According to r²SCAN, Ba₂Pd [#166] has a G of 6 GPa and a Young's modulus E of 16 GPa.

At the r²SCAN level, AlBa₂O₆Pa [#225] shows a magnetic moment of 0.00 μ_B/atom.

At the HSE level, ClCs₂H₂O₆P₂Sc [#164] shows a theoretical E_gap of 6.41 eV.

According to r²SCAN, As₂O₉Sb₂Tl₂ [#14] has a ρ_calc of 5.42 g/cm³, an energy above the lowest-energy combination of other phases of 62 meV per atom and a cohesive energy per atom of 4.00 eV atom⁻¹.

According to r²SCAN, Cd₂MgSb₂ [#137] has a formation energy from the elements of -0.23 eV atom⁻¹.

At the r²SCAN level, MgGeTeO6 [P42nm] shows an energy above the lowest-energy combination of other phases of 6 meV per atom.

According to r²SCAN, CoTe [P4/nmm] has a formation energy from the elements of -0.01 eV atom⁻¹. Experimentally, CoTe (P63/mmc) has a formation enthalpy of -39 kJ/mol (298 K).

At the r²SCAN level, Ti3N2Cl2 [R-3m] shows a bulk elastic modulus of 52 GPa.

According to HSE, NbRbS₂ [#187] has a theoretical minimum direct band gap of 1.40 eV.

According to HSE, InPSSi [#160] has a HSE06 conduction-band complexity factor of 7.3, a me* (HSE06, lightest direction) of 0.27 m_e, a me* (HSE06, heaviest direction) of 1.46 m_e, a smallest HSE06-calculated vertical energy difference between the electron band and the next band near the CB edge of 0.73 eV, an assured n-type complexity factor calculated with the HSE06 hybrid functional of 6.4 and an assured electron density-of-states effective mass (HSE06) of 1.26 m_e.

According to r2SCAN0, of the electrons alone, at long wavelengths, cubic perovskite O₃SiSr has a double refraction of 0.000 and an index of refraction of 1.855. Measurements on O3SiSr (monoclinic) find a refractive index of 1.599 (at 589 nm, smaller of two listed indices).

At the a model fitted to full electron-phonon transport (PBEsol, on bands fitted to HSE06's) level, TmAgPo2 [P-3m1] (carriers: holes) shows a maximum p-type power factor of 22 μW/(cm K²).